[SOGGA] Bi2CuPt in P-3m1: theoretical band gap Eg = 0.00 eV
[PBEsol] Hf2MnIr2NiAl2 in P-4m2: theoretical band gap Eg = 0.00 eV
[HISS] BiMgRb(1 0 0) in P4/nmm, 9.9 Å thick film: theoretical band gap Eg = 1.09 eV
[HSE06] PbAgLa(11-20) in P6_3mc, 4.9 Å thick film: theoretical band gap Eg = 0.43 eV
[N12-SX] CdAgCsTe2(1 0 0) in I-4m2, 4.6 Å thick film: theoretical band gap Eg = 1.92 eV
[HSE06] Sn2Cd2MgSe5(11-20) in R3m, 8.1 Å thick film: theoretical band gap Eg = 1.28 eV
[HISS+SOC] LaPtAuSi2 in P4/nmm, (100) surface, 8.6 Å film: theoretical band gap Eg = 0.00 eV
[HSE06] PbSnBe2PAs3 in P1: theoretical band gap Eg = 0.61 eV
[r²SCAN] Rh2MnSc in Fm-3m: theoretical band gap Eg = 0.00 eV
[PBEsol] FeSbTe in Pnma (remark: not the ground state): theoretical band gap Eg = 0.00 eV
[optB86b-vdW] Mg2La3In in P4/mmm: theoretical band gap Eg = 0.00 eV
[HSE06] Sn3Cd4GeAs8 in C2: theoretical band gap Eg = 0.26 eV
[HISS+SOC] ScAlO3, (010) film, about 8 Å thick (on the ordered crystal's own axes): theoretical band gap Eg = 5.57 eV
[r2SCAN+SOC] La3IrPt in C2/m, (110) surface, 8.2 Å film: theoretical band gap Eg = 0.00 eV
[optB86b-vdW] MnMoV2(1 1 0) in Fm-3m, 4.2 Å thick film: theoretical band gap Eg = 0.00 eV
[LDA] BaTeSe2 in P4mm: theoretical band gap Eg = 0.00 eV